GaPO4 (space group I-4), uniaxial strain ∥ [110]: +1.2% by PBEsol => conduction-band effective mass 0.56 m_0